Calculated properties

crystal; case; method; remark; result
the aqueous cleavage of the Zr-O bond of Zr(OH)3-OZr(OH)3 (a cluster model of ZrO2) by OH⁻; no further explicit waters, etchant at 1 mol/L, hydrolysis; r²SCAN-D4/SMD//B3LYP-D4; "this method missed its lab check; the metal has fewer neighbors than in many solids, so may react far more easily than its film; the metal may hold too few waters; with so few waters the barrier may be far off; ωB97M-V's barriers on metals are below measured ones; forms with a further bridge, which can be much lower, were left out"; "Gibbs energy barrier at 25 °C (largest rise from the reactants or any minimum reached first) 74.7 kJ/mol; log10 of the Eyring rate per bond in s⁻¹ (25 °C, 1 mol/L of etchant) -0.3"
reaction SiH(SiH₃)₂-SiH₃ + F⁻ (Si-Si cleavage, aqueous, Si cluster model); no additional explicit H2O molecules, 1 mol/L etchant, associative route; DLPNO-CCSD(T)/CBS//B3LYP-D4 plus ωB97M-V/SMD solvation; "this method missed its lab check; rough, as its top isn't a saddle; with so few waters the barrier may be far off"; "Gibbs energy barrier at 25 °C (largest rise from the reactants or any minimum reached first) 61.8 kJ/mol; log10 of the Eyring rate per bond in s⁻¹ (25 °C, 1 mol/L of etchant) 2.0"
breaking of the Si-O bond in Si(OH)F₂-OH with H₂PO₄⁻ as the aqueous etching species; 3 additional explicit water molecules, 1 M etchant, associative mechanism; ωB97M-V/C-PCM//B3LYP-D4; this method missed its lab check; "Gibbs energy barrier at 25 °C (largest rise from the reactants or any minimum reached first) 43.5 kJ/mol; log10 of the Eyring rate per bond in s⁻¹ (25 °C, 1 mol/L of etchant) 5.2"
acid hydrolysis of the Si-O bond in the Si(C₂H₅)(CH₃)₂-OSiH₃ cluster model of a silylated oxide or low-k film by H₃O⁺ in aqueous solution; with 3 extra explicit water molecules and 1 M etchant, via an associative route other than the lowest route identified; ωB97M-V/SMD//B3LYP-D4; "this method missed its lab check; probably too high, as the hydronium must stay beside the bond"; Gibbs energy barrier at 25 °C (largest rise from the reactants or any minimum reached first) 98.4 kJ/mol